Ti on Al's site in a stack of amorphous Al2O3 between TiN(001) electrodes with 5.2 more O per nm², interface #1, 2.2 Å from the electrode's outermost atomic layer, first shell of 1 N and 5 O, 8.6×10¹³/cm² by LAK (remark: one site in one model; only its sign was checked against measurements) -> ΔSBH for electrons (positive = increase in effective work function) -0.20 eV
one titanium atom on free-standing monolayer 1H-WS2 with a vacancy of one tungsten and all its six sulfur neighbours by r2SCAN+rVV10 (remark: this method missed its lab check; includes a lasting relaxation of the sheet; the empty opening is metastable) -> −ΔE_ads at the most stable site, relative to the free atom 7.21 eV, energy of the transition state for crossing the sheet, with the free atom as zero -7.06 eV, energy at the most stable site relative to bulk Ti -2.34 eV, energy relative to bulk Ti at the transition state for passing through -2.19 eV, energy of the most strongly bound site measured from the adatom state on the pristine sheet -5.34 eV, transition-state energy for passing through the sheet, relative to an adatom on the pristine sheet -5.19 eV
gas-phase dissociation TiCp → Ti + Cp by ωB97M-V//ωB97X-D3(BJ) (remark: not checked against measurements; a ground state's spin is unsure) -> bond dissociation energy (BDE) at 0 K 3.38 eV
hexagonal GaN (P6_3mc, no. 186), Si replacing Ga at an edge-type threading dislocation with an a-type Burgers vector, Burgers vector 1/3⟨11-20⟩, line along [0001], glide plane (1-100), core structure: 8 ring, one defect per 10.4 Å of line by DFT (r2SCAN) (remark: not checked against measurements) -> charge transition level ε(+1/0) at the dislocation core, relative to the bulk VBM 1.61 eV, charge transition level ε(0/-1) at the dislocation core, relative to the bulk VBM 1.75 eV